Calculated properties

ωB97M-V/SMD//B3LYP-D4 predicts that the aqueous oxidation of the Si-Si bond of Si(SiH3)2(OH)-SiH3 (a cluster model of silicon) by HO2⁻ (2 further explicit waters, etchant at 1 mol/L, multistep oxidation) (remark: this method missed its lab check) has an electronic energy of the reactant complex relative to the separated reactants of -71.6 kJ/mol, an electronic energy of the first transition state relative to the separated reactants (Si-O forms) of -46.7 kJ/mol, an electronic energy of the intermediate relative to the separated reactants (adduct) of -60.0 kJ/mol, an electronic energy of the second transition state relative to the separated reactants (Si-O forms, Si-Si breaks, O-O breaks and H transfer) of -51.1 kJ/mol and an electronic energy of the product complex relative to the separated reactants of -589.7 kJ/mol.
ωB97M-V/SMD//B3LYP-D4 predicts that F⁻-mediated Si–Si scission of SiH(GeH3)2-SiH3 (a cluster representing SiGe) in aqueous medium (with 3 extra explicit water molecules and 1 M etchant, via an associative route) (remark: this method missed its lab check) has an electronic energy of the reactant complex relative to the separated reactants of -24.9 kJ/mol, an electronic energy of the first intermediate relative to the separated reactants (adduct) of -14.3 kJ/mol, an electronic energy of the second intermediate relative to the separated reactants (with the bond broken and a new group on the center) of 40.3 kJ/mol, an electronic energy of the third transition state relative to the separated reactants (Si-O forms and H transfer) of 56.4 kJ/mol and an electronic energy of the product complex relative to the separated reactants of -84.0 kJ/mol.
ωB97M-V/SMD//B3LYP-D4 predicts that the aqueous cleavage of the Ge-O bond of GeH(GeH3)2-OH (a cluster model of germanium) by HF with H3O⁺ (associative route in 1 M pre-associated etchant with 3 extra explicit solvent waters) (remark: this method missed its lab check) has an electronic energy of the reactant complex relative to the separated reactants of -59.0 kJ/mol, an electronic energy of the intermediate relative to the separated reactants (adduct) of -62.2 kJ/mol and an electronic energy of the product complex relative to the separated reactants of -71.3 kJ/mol.
ωB97M-V/SMD//B3LYP-D4 predicts that the aqueous scission of the aluminum–nitrogen bond in Al(OH)2(H2O)-NHAl(OH)2(H2O) (a molecular model for AlN) by HF in the presence of H3O⁺ (3 extra explicit H2O, [preassociated etchant] = 1 M, via initial coordination of the entering group to the metal) (remark: this method missed its lab check; includes the metal's uptake of water; the metal may hold too few waters; forms with a further bridge, which can be much lower, were left out) has an electronic energy of the reactant complex relative to the separated reactants of -167.1 kJ/mol, an electronic energy of the first transition state relative to the separated reactants (Al-F forms and H transfer) of -93.1 kJ/mol, an electronic energy of the intermediate relative to the separated reactants (with the bond whole and a new group other than water on the metal) of -204.5 kJ/mol, an electronic energy of the second transition state relative to the separated reactants (Al-N breaks and H transfer) of -124.4 kJ/mol and an electronic energy of the product complex relative to the separated reactants of -221.5 kJ/mol.
ωB97M-V/SMD//B3LYP-D4 predicts that the H3O⁺-assisted cleavage of the Si–N bond of Si(OH)3-NHSi(OH)3 (a Si3N4 model cluster) by HF in water (associative route in 1 M pre-associated etchant with 3 extra explicit solvent waters) (remark: this method missed its lab check) has an electronic energy of the reactant complex relative to the separated reactants of -58.4 kJ/mol, an electronic energy of the first transition state relative to the separated reactants (Si-F forms and 2 H transfers) of -57.7 kJ/mol, an electronic energy of the intermediate relative to the separated reactants (adduct) of -119.3 kJ/mol, an electronic energy of the second transition state relative to the separated reactants (Si-N breaks) of -96.0 kJ/mol and an electronic energy of the product complex relative to the separated reactants of -155.3 kJ/mol.
ωB97M-V/SMD//B3LYP-D4 gives the reaction of the OH⁻ anion with Si(OH)3–OSi(OH)3 (model compound for SiO2) that cleaves the Si–O linkage in water (with 2 extra explicit water molecules and 1 M etchant, via an associative route) (remark: this method missed its lab check) an electronic energy of the reactant complex relative to the separated reactants of -115.9 kJ/mol, an electronic energy of the first transition state relative to the separated reactants (Si-O forms and H transfer) of -71.4 kJ/mol, an electronic energy of the intermediate relative to the separated reactants (adduct) of -97.9 kJ/mol, an electronic energy of the second transition state relative to the separated reactants (Si-O breaks) of -75.3 kJ/mol and an electronic energy of the product complex relative to the separated reactants of -103.8 kJ/mol.
ωB97M-V/SMD//B3LYP-D4 gives aq. HO2⁻ oxidation of Ge(GeH3)(SiH3)(OH)-SiH3 (Ge-Si bond, cluster model for SiGe) (stepwise oxidative pathway, 1 M etchant, 3 added explicit waters) (remark: this method missed its lab check) an electronic energy of the reactant complex relative to the separated reactants of -45.6 kJ/mol, an electronic energy of the first transition state relative to the separated reactants (Si-O forms) of -34.4 kJ/mol, an electronic energy of the first intermediate relative to the separated reactants (with the bond whole) of -60.9 kJ/mol, an electronic energy of the second transition state relative to the separated reactants (Ge-Si breaks) of -39.3 kJ/mol, an electronic energy of the second intermediate relative to the separated reactants (with the bond broken and nothing in its place) of -75.7 kJ/mol and an electronic energy of the third transition state relative to the separated reactants (Ge-O forms and O-O breaks) of -22.0 kJ/mol.
ωB97M-V/SMD//B3LYP-D4 predicts that the aqueous cleavage of the Ge-Ge bond of GeH2(GeH3)-GeH3 (a cluster model of germanium) by water (helped by ethylenediamine) (3 more waters included explicitly, 1 mol dm⁻³ etchant, proceeds directly with no adduct) (remark: this method missed its lab check) has an electronic energy of the reactant complex relative to the separated reactants of -28.7 kJ/mol, an electronic energy of the intermediate relative to the separated reactants (with the bond broken and a new group on the center) of 48.6 kJ/mol, an electronic energy of the second transition state relative to the separated reactants (H transfer) of 88.2 kJ/mol and an electronic energy of the product complex relative to the separated reactants of -3.5 kJ/mol.
ωB97M-V/SMD//B3LYP-D4 predicts that the aqueous cleavage of the Si-Cl bond of Si(OSiH3)2(OH)-Cl (a cluster model of SiO2 with leftover Cl) by F⁻ (with 3 extra explicit water molecules and 1 M etchant, via an associative route) (remark: this method missed its lab check) has an electronic energy of the reactant complex relative to the separated reactants of -54.8 kJ/mol, an electronic energy of the first transition state relative to the separated reactants (Si-F forms) of -56.6 kJ/mol, an electronic energy of the intermediate relative to the separated reactants (adduct) of -86.0 kJ/mol, an electronic energy of the second transition state relative to the separated reactants (Si-Cl breaks) of -83.6 kJ/mol and an electronic energy of the product complex relative to the separated reactants of -132.6 kJ/mol.
ωB97M-V/SMD//B3LYP-D4 predicts that the aqueous cleavage of the Si-N bond of Si(NH2)2-NH in the ring Si(NH2)2NH(SiH2NH) (a cluster model of silicon nitride) by HF with H3O⁺ (associative route in 1 M pre-associated etchant with 3 extra explicit solvent waters) (remark: this method missed its lab check) has an electronic energy of the reactant complex relative to the separated reactants of -94.5 kJ/mol, an electronic energy of the first transition state relative to the separated reactants (Si-F forms and H transfer) of -88.1 kJ/mol, an electronic energy of the first intermediate relative to the separated reactants (adduct) of -141.3 kJ/mol, an electronic energy of the second transition state relative to the separated reactants (H transfer) of -140.8 kJ/mol, an electronic energy of the second intermediate relative to the separated reactants (adduct) of -210.1 kJ/mol and an electronic energy of the third transition state relative to the separated reactants (Si-N breaks) of -200.6 kJ/mol.
ωB97M-V/SMD//B3LYP-D4 predicts that the aqueous cleavage of the Ga-Sb bond of Ga(OH)2(H2O)-SbH2 (a cluster model of GaSb) by water (3 further explicit waters, in pure water, hydrolysis) (remark: this method missed its lab check; includes the metal's uptake of water; the metal may hold too few waters) has an electronic energy of the reactant complex relative to the separated reactants of -61.4 kJ/mol, an electronic energy of the first transition state relative to the separated reactants (H transfer) of 55.8 kJ/mol, an electronic energy of the intermediate relative to the separated reactants (with the bond whole and no new group other than water on the metal) of 9.8 kJ/mol, an electronic energy of the second transition state relative to the separated reactants (Ga-O forms and Ga-Sb breaks) of 17.8 kJ/mol and an electronic energy of the product complex relative to the separated reactants of -33.4 kJ/mol.
ωB97M-V/SMD//B3LYP-D4 predicts that the aqueous oxidation of the Ge-Si bond of GeH2(SiH3)-SiH3 (a cluster model of SiGe) by peracetic acid (3 further explicit waters, etchant at 1 mol/L, one-step oxidation) (remark: this method missed its lab check) has an electronic energy of the reactant complex relative to the separated reactants of -29.5 kJ/mol, an electronic energy of the transition state relative to the separated reactants (Ge-O forms, Si-O forms, Ge-Si breaks, O-O breaks and 2 H transfers) of 61.3 kJ/mol and an electronic energy of the product complex relative to the separated reactants of -461.3 kJ/mol.
ωB97M-V/SMD//B3LYP-D4 predicts that the aqueous cleavage of the Si-O bond of Si(OH)3-OSiH3 (a cluster model of SiO2) by H3PO4 with H3O⁺ (3 further explicit waters, etchant at 1 mol/L, its parts already together, associative path) (remark: this method missed its lab check) has an electronic energy of the reactant complex relative to the separated reactants of -52.0 kJ/mol, an electronic energy of the first transition state relative to the separated reactants (Si-O forms and 2 H transfers) of -3.8 kJ/mol, an electronic energy of the first intermediate relative to the separated reactants (adduct) of -25.5 kJ/mol, an electronic energy of the second transition state relative to the separated reactants (H transfer) of -2.1 kJ/mol, an electronic energy of the second intermediate relative to the separated reactants (adduct) of -9.1 kJ/mol and an electronic energy of the third transition state relative to the separated reactants (Si-O breaks and H transfer) of 8.0 kJ/mol.
ωB97M-V/SMD//B3LYP-D4 gives aqueous-phase Si–Cl cleavage through H3PO4 attack on a Si(SiH3)3–Cl cluster representing silicon after halogen etching (with 3 extra explicit water molecules and 1 M etchant, via an associative route) (remark: this method missed its lab check) an electronic energy of the reactant complex relative to the separated reactants of -38.7 kJ/mol, an electronic energy of the first transition state relative to the separated reactants (Si-O forms) of -39.1 kJ/mol, an electronic energy of the intermediate relative to the separated reactants (adduct) of -47.4 kJ/mol and an electronic energy of the product complex relative to the separated reactants of -42.3 kJ/mol.
ωB97M-V/SMD//B3LYP-D4 gives the aqueous oxidation of the Ge-Si bond of Ge(SiH3)2(OH)-SiH3 (a cluster model of SiGe) by H2O2 (3 further explicit waters, etchant at 1 mol/L, multistep oxidation) (remark: this method missed its lab check) an electronic energy of the reactant complex relative to the separated reactants of -36.0 kJ/mol, an electronic energy of the first transition state relative to the separated reactants (Si-O forms and 2 H transfers) of 25.1 kJ/mol, an electronic energy of the first intermediate relative to the separated reactants (with the bond whole) of -11.0 kJ/mol, an electronic energy of the second transition state relative to the separated reactants (Ge-Si breaks) of 21.4 kJ/mol, an electronic energy of the second intermediate relative to the separated reactants (with the bond broken and nothing in its place) of -14.5 kJ/mol and an electronic energy of the third transition state relative to the separated reactants (Ge-O forms, O-O breaks and 2 H transfers) of 49.5 kJ/mol.
ωB97M-V/SMD//B3LYP-D4 predicts that Si–N bond scission in aqueous Si(CH3)(OH)2-NHSiH3, a molecular model of SiCN, by H2O with the aid of H3PO4 (with 3 extra explicit water molecules and 1 M etchant, via an associative route) (remark: this method missed its lab check) has an electronic energy of the reactant complex relative to the separated reactants of -53.0 kJ/mol, an electronic energy of the first transition state relative to the separated reactants (Si-O forms) of -36.2 kJ/mol, an electronic energy of the intermediate relative to the separated reactants (adduct) of -46.2 kJ/mol, an electronic energy of the second transition state relative to the separated reactants (Si-N breaks and H transfer) of -36.3 kJ/mol and an electronic energy of the product complex relative to the separated reactants of -94.1 kJ/mol.
ωB97M-V/SMD//B3LYP-D4 predicts that the aqueous cleavage of the Si-H bond of SiH(SiH3)2-H (a cluster model of silicon) by HF with HCl (direct mechanism with no adduct intermediate, 3 additional explicit waters, preformed etchant complex at 1 mol/L) (remark: this method missed its lab check) has an electronic energy of the reactant complex relative to the separated reactants of -23.1 kJ/mol, an electronic energy of the transition state relative to the separated reactants (Si-F forms, Si-H breaks and 3 H transfers) of 46.9 kJ/mol and an electronic energy of the product complex relative to the separated reactants of -88.8 kJ/mol.
ωB97M-V/SMD//B3LYP-D4 predicts that F⁻-assisted hydrolysis of the Si–Ge bond in Si(GeH3)(OH)2-GeH3 (SiGe cluster model) in aqueous solution (3 more waters included explicitly, 1 mol dm⁻³ etchant, proceeds directly with no adduct) (remark: this method missed its lab check) has an electronic energy of the reactant complex relative to the separated reactants of -58.1 kJ/mol, an electronic energy of the first transition state relative to the separated reactants (Si-O forms, Si-Ge breaks and H transfer) of 0.1 kJ/mol, an electronic energy of the intermediate relative to the separated reactants (with the bond broken and a new group on the center) of -37.5 kJ/mol, an electronic energy of the second transition state relative to the separated reactants (H transfer) of -29.9 kJ/mol and an electronic energy of the product complex relative to the separated reactants of -142.7 kJ/mol.
ωB97M-V/SMD//B3LYP-D4 predicts that the H2SO4-facilitated splitting of the Si–N linkage of Si(NH2)3-N(SiH3)2 (a molecular model of silicon nitride) by water in aqueous media (associative route in 1 M pre-associated etchant with 3 extra explicit solvent waters) (remark: this method missed its lab check) has an electronic energy of the reactant complex relative to the separated reactants of -91.1 kJ/mol, an electronic energy of the first transition state relative to the separated reactants (Si-O forms) of -86.0 kJ/mol, an electronic energy of the first intermediate relative to the separated reactants (adduct) of -114.7 kJ/mol, an electronic energy of the second transition state relative to the separated reactants (H transfer) of -112.2 kJ/mol, an electronic energy of the second intermediate relative to the separated reactants (adduct) of -167.5 kJ/mol and an electronic energy of the third transition state relative to the separated reactants (H transfer) of -112.5 kJ/mol.
ωB97M-V/SMD//B3LYP-D4 gives the aqueous oxidation of the Si-Si bond of SiH(OH)-Si on an edge of a ten-atom cage cut from silicon and capped with H, as on a (100) face (a cluster model of silicon) by HO2⁻ (3 further explicit waters, etchant at 1 mol/L, multistep oxidation) (remark: this method missed its lab check) an electronic energy of the reactant complex relative to the separated reactants of -78.6 kJ/mol, an electronic energy of the first transition state relative to the separated reactants (Si-O forms) of -42.2 kJ/mol, an electronic energy of the intermediate relative to the separated reactants (adduct) of -71.9 kJ/mol, an electronic energy of the second transition state relative to the separated reactants (Si-O forms, Si-Si breaks, O-O breaks and H transfer) of -54.5 kJ/mol and an electronic energy of the product complex relative to the separated reactants of -579.1 kJ/mol.
ωB97M-V/SMD//B3LYP-D4 gives the Si-Si cleavage reaction between F⁻(aq) and the SiH(OH)2-SiH3 cluster model of silicon (with 3 extra explicit water molecules and 1 M etchant, via an associative route) (remark: this method missed its lab check) an electronic energy of the reactant complex relative to the separated reactants of -59.1 kJ/mol, an electronic energy of the first transition state relative to the separated reactants (Si-F forms) of -41.4 kJ/mol, an electronic energy of the intermediate relative to the separated reactants (adduct) of -47.6 kJ/mol, an electronic energy of the second transition state relative to the separated reactants (Si-Si breaks and H transfer) of -18.1 kJ/mol and an electronic energy of the product complex relative to the separated reactants of -150.3 kJ/mol.
ωB97M-V/SMD//B3LYP-D4 predicts that OH⁻ attack on SiHF2-H in water leading to Si–H cleavage (with 3 extra explicit water molecules and 1 M etchant, via an associative route) (remark: this method missed its lab check) has an electronic energy of the reactant complex relative to the separated reactants of -19.5 kJ/mol, an electronic energy of the first intermediate relative to the separated reactants (adduct) of -128.5 kJ/mol, an electronic energy of the second transition state relative to the separated reactants (Si-H breaks) of -41.1 kJ/mol, an electronic energy of the second intermediate relative to the separated reactants (with the bond broken and a new group on the center) of -43.1 kJ/mol and an electronic energy of the product complex relative to the separated reactants of -197.4 kJ/mol.
ωB97M-V/SMD//B3LYP-D4 predicts that the aqueous cleavage of the Ga-N bond of Ga(OH)2(H2O)-NHGa(OH)2(H2O) (a cluster model of GaN) by H2O2 (keeping its O-O bond) (3 further explicit waters, etchant at 1 mol/L, a path on which the metal first binds the new group) (remark: this method missed its lab check; includes the metal's uptake of water; the metal may hold too few waters; forms with a further bridge, which can be much lower, were left out) has an electronic energy of the reactant complex relative to the separated reactants of -76.9 kJ/mol, an electronic energy of the first transition state relative to the separated reactants (Ga-O forms and H transfer) of -30.6 kJ/mol, an electronic energy of the intermediate relative to the separated reactants (with the bond whole and a new group other than water on the metal) of -71.1 kJ/mol, an electronic energy of the second transition state relative to the separated reactants (Ga-N breaks) of -4.7 kJ/mol and an electronic energy of the product complex relative to the separated reactants of -76.7 kJ/mol.
ωB97M-V/SMD//B3LYP-D4 predicts that the cleavage of the Ge-H bond in Ge(GeH3)2F-H (Ge cluster model) by aqueous OH⁻ (with 3 extra explicit water molecules and 1 M etchant, via an associative route) (remark: this method missed its lab check) has an electronic energy of the reactant complex relative to the separated reactants of -28.7 kJ/mol, an electronic energy of the first transition state relative to the separated reactants (Ge-O forms and 2 H transfers) of -19.9 kJ/mol, an electronic energy of the first intermediate relative to the separated reactants (adduct) of -76.4 kJ/mol, an electronic energy of the second intermediate relative to the separated reactants (with the bond broken and a new group on the center) of 27.0 kJ/mol, an electronic energy of the third transition state relative to the separated reactants (H transfer) of 36.7 kJ/mol and an electronic energy of the product complex relative to the separated reactants of -70.9 kJ/mol.
ωB97M-V/SMD//B3LYP-D4 predicts that the aqueous cleavage of the Si-C bond of SiF-CH2 at a corner of the cage Si4(CH2)6, whose other corners bear H (a cluster model of SiC) by acid hydrolysis with H3O⁺ (3 more waters included explicitly, 1 mol dm⁻³ etchant, proceeds directly with no adduct) (remark: this method missed its lab check; probably too high, as the hydronium must stay beside the bond) has an electronic energy of the reactant complex relative to the separated reactants of -26.9 kJ/mol, an electronic energy of the transition state relative to the separated reactants (Si-O forms, Si-C breaks and 4 H transfers) of 133.8 kJ/mol and an electronic energy of the product complex relative to the separated reactants of -92.8 kJ/mol.
ωB97M-V/SMD//B3LYP-D4 gives the aqueous cleavage of the Si-Si bond of SiH3-SiH3 (a cluster model of silicon) by water (helped by H3PO4) (3 more waters included explicitly, 1 mol dm⁻³ etchant, proceeds directly with no adduct) (remark: this method missed its lab check) an electronic energy of the reactant complex relative to the separated reactants of -20.8 kJ/mol, an electronic energy of the first transition state relative to the separated reactants (Si-O forms, Si-Si breaks and H transfer) of 88.3 kJ/mol, an electronic energy of the intermediate relative to the separated reactants (with the bond broken and a new group on the center) of 90.9 kJ/mol, an electronic energy of the second transition state relative to the separated reactants (3 H transfers) of 96.4 kJ/mol and an electronic energy of the product complex relative to the separated reactants of -90.7 kJ/mol.
ωB97M-V/SMD//B3LYP-D4 gives the aqueous cleavage of the Y-O bond of Y(OH)2(H2O)-OSi(OH)3 (a cluster model of a silicate of Y) by HF with H3O⁺ (3 further explicit waters, etchant at 1 mol/L, its parts already together, a path on which the metal first binds the new group) (remark: this method missed its lab check; includes the metal's uptake of water; the metal may hold too few waters; forms with a further bridge, which can be much lower, were left out) an electronic energy of the reactant complex relative to the separated reactants of -235.1 kJ/mol, an electronic energy of the first transition state relative to the separated reactants (Y-F forms) of -221.4 kJ/mol, an electronic energy of the first intermediate relative to the separated reactants (with the bond whole and a new group other than water on the metal) of -265.6 kJ/mol, an electronic energy of the second transition state relative to the separated reactants (2 H transfers) of -217.1 kJ/mol, an electronic energy of the second intermediate relative to the separated reactants (with the bond whole and a new group other than water on the metal) of -224.1 kJ/mol and an electronic energy of the third transition state relative to the separated reactants (Y-O breaks) of -214.2 kJ/mol.
ωB97M-V/SMD//B3LYP-D4 gives the aqueous cleavage of the Si-H bond of Si(OSiH3)3-H (a cluster model of silicon's native oxide) by acid hydrolysis with H3O⁺ (3 further explicit waters, etchant at 1 mol/L, associative path) (remark: this method missed its lab check; probably too high, as the hydronium must stay beside the bond) an electronic energy of the reactant complex relative to the separated reactants of -26.8 kJ/mol, an electronic energy of the first transition state relative to the separated reactants (Si-O forms) of 22.0 kJ/mol, an electronic energy of the intermediate relative to the separated reactants (adduct) of 16.6 kJ/mol, an electronic energy of the second transition state relative to the separated reactants (Si-H breaks and 2 H transfers) of 73.1 kJ/mol and an electronic energy of the product complex relative to the separated reactants of -85.2 kJ/mol.
ωB97M-V/SMD//B3LYP-D4 predicts that the aqueous cleavage of the Ge-F bond of [GeF4-F]⁻ by water (3 further explicit waters, in pure water, associative path) (remark: this method missed its lab check) has an electronic energy of the reactant complex relative to the separated reactants of -25.6 kJ/mol, an electronic energy of the first transition state relative to the separated reactants (Ge-O forms) of -17.2 kJ/mol, an electronic energy of the first intermediate relative to the separated reactants (adduct) of -78.5 kJ/mol, an electronic energy of the second transition state relative to the separated reactants (H transfer) of -65.3 kJ/mol, an electronic energy of the second intermediate relative to the separated reactants (adduct) of -64.0 kJ/mol and an electronic energy of the third transition state relative to the separated reactants (Ge-F breaks and H transfer) of -13.8 kJ/mol.
ωB97M-V/SMD//B3LYP-D4 gives the aqueous cleavage of the Si-O bond of Si(OH)2-O in the ring Si(OH)2O(SiH2O)3 (a cluster model of SiO2) by F⁻ (with 3 extra explicit water molecules and 1 M etchant, via an associative route) (remark: this method missed its lab check) an electronic energy of the reactant complex relative to the separated reactants of -64.0 kJ/mol, an electronic energy of the first transition state relative to the separated reactants (Si-F forms) of -55.7 kJ/mol, an electronic energy of the intermediate relative to the separated reactants (adduct) of -63.9 kJ/mol, an electronic energy of the second transition state relative to the separated reactants (Si-O breaks) of -26.6 kJ/mol and an electronic energy of the product complex relative to the separated reactants of -48.4 kJ/mol.
ωB97M-V/SMD//B3LYP-D4 predicts that the aqueous cleavage of the Si-H bond of Si(OSiH3)3-H (a cluster model of silicon's native oxide) by water (helped by NH3) (3 further explicit waters, etchant at 1 mol/L, associative path) (remark: this method missed its lab check) has an electronic energy of the reactant complex relative to the separated reactants of -28.6 kJ/mol, an electronic energy of the first transition state relative to the separated reactants (Si-O forms and H transfer) of -7.7 kJ/mol, an electronic energy of the intermediate relative to the separated reactants (adduct) of -46.7 kJ/mol, an electronic energy of the second transition state relative to the separated reactants (Si-H breaks and H transfer) of 15.4 kJ/mol and an electronic energy of the product complex relative to the separated reactants of -109.8 kJ/mol.
ωB97M-V/SMD//B3LYP-D4 gives the removal of residual Cl from SiO2 via Si–Cl cleavage by OH⁻(aq) in the cluster model Si(OSiH3)3-Cl (3 more waters included explicitly, 1 mol dm⁻³ etchant, proceeds directly with no adduct) (remark: this method missed its lab check) an electronic energy of the reactant complex relative to the separated reactants of -29.4 kJ/mol, an electronic energy of the transition state relative to the separated reactants (Si-O forms and Si-Cl breaks) of -37.6 kJ/mol and an electronic energy of the product complex relative to the separated reactants of -186.9 kJ/mol.